Calculated properties

Crystal, System, Functional, Remark, Adsorption energy (negative if bound) [eV]
SiH3(NMe2) adsorbed on amorphous SiO2 with 4.1 OH per nm², "coverage 0.69 × 10¹⁴ cm⁻², molecular state", RPA@PBEsol//r2SCAN+rVV10, "not checked against measurements; one small patch, and a learned potential made the glass; the surface is metastable, as it has a lower form", -0.68
"Si(OEt)4 adsorbed on fluorinated α-Al2O3(0001), with 15.3 bridging F per nm²", "coverage 0.73 × 10¹⁴ cm⁻², molecular state", ωB97M-V//r2SCAN+rVV10, not checked against measurements, -0.74